Computed values

Calculations on stannite Ag2S4SiZn with vdW-DF2 yield a hole effective mass (harmonic mean over directions) of 1.155 m₀, a polycrystalline shear modulus in the Voigt-Reuss-Hill approximation of 18.59 GPa, a Young's modulus E in the Hill approximation of 49.73 GPa, a single-crystal elastic constant C11 of 64.48 GPa and a single-crystal elastic constant C12 of 42.08 GPa.
With DFT-r2SCAN, we obtain for As4MnRu (P2/m, No. 10) a magnetization M of 0.37 Bohr magnetons per atom.